crystal & space group & system & method & remark & result \\
\hline
Fe atom dissolved interstitially in amorphous SiO$_2$ & - & charge state +2, averaged over the lowest-energy site in each cell & DFT (r2SCAN) & this method missed its lab check; a learned potential made the glass & NN distance around Fe 1.96 Å \\
Ir & Fm-3m & Fe on Ir's site at the 1/2⟨110⟩ 60° dislocation, Burgers vector 1/2⟨110⟩, line along ⟨110⟩, glide plane (111), one defect per 8.1 Å of line & DFT-PBEsol & - & shortest bond length of Fe at the dislocation core 2.53 Å; Löwdin atomic charge of Fe at the dislocation core 0.44 e; local magnetic moment of Fe at the dislocation core (Hirshfeld partitioning) 2.25 μ_B; core-centre distance of the minimum-energy site 6.2 Å; excess Voronoi cell volume at its preferred segregation site in the solute-free core -1.8 % \\